zinc-blende GaAs in F-43m, Se on As's site next to a vacancy of Ga, charge 0, spin 1, about Cs symmetry, nucleus: Se with 3 Ga at 2.47 to 2.48 Å, part of the defect, 3.89 Å from the atom with the most spin; hybrid DFT (HSE06) (remark: the ground state is unsure; rough, as it's sensitive to the k-mesh; the isotropic part lacks core polarization; in a test radical the isotropic part was over 25% off the all-electron value); smallest-magnitude principal value of the ⁷⁷Se hyperfine tensor: -1.79 MHz; ⁷⁷Se A-tensor principal component (middle by magnitude): -5.32 MHz; selenium-77 hyperfine interaction tensor eigenvalue with the largest absolute value: -8.31 MHz